Simulation summary

## CrPd2Ni3P3 [Amm2]
PBEsol+SOC results
calculated VBM–CBM gap: 0.00 eV

## MgSb2O6 [P-31m]
MS-PBEl results
remark: doubtful
directional harmonic mean hole mass ⟨1/mh*⟩⁻¹: 3.334 m_e

## InAl3Sb2As2 [R3m]
PET-OMAD-S (machine-learned potential) results
bulk modulus K: 55 GPa

## LaZnIn2 [P4/mmm]
PET-OMat-S (machine-learned potential) results
lowest q = 0 optical phonon frequency ν_opt (minus sign if imaginary): 41.39 cm^-1

## ZnIn2S2Se2 [P1], P = 2 GPa
r2SCAN results
remark: without LO-TO splitting
maximum zone-center phonon frequency (no LO-TO splitting): 325 cm^-1

## Ga6P2As3Sb [P-4m2]
PBEsol results
atomic volume: 22.7 Å³/atom

## ordered AgGaS1.5Te0.5 [C2], (001) plane strained biaxially by -3%
HSE06 results
calculated VBM–CBM gap: 2.06 eV

## Na2PdSe2 [Cmc21]
r2SCAN results
calculated density: 4.584 g/cm^3
mean nearest-neighbor separation: 2.680 Å
a-axis lattice constant: 3.711 Å
b-axis lattice constant: 10.71 Å
lattice constant c: 11.32 Å
average distance d_avg from Pd to the 4 nearest atoms: 2.486 Å